r2SCAN predicts that MgSiP2 (space group No. 166) (remark: doubtful: it includes the strain energy of another functional's geometry) has a formation energy of -0.2 eV per atom.
PBE predicts that Mo2Mn2Ni4P3 (space group No. 59) has a formation energy of -0.5 eV per atom.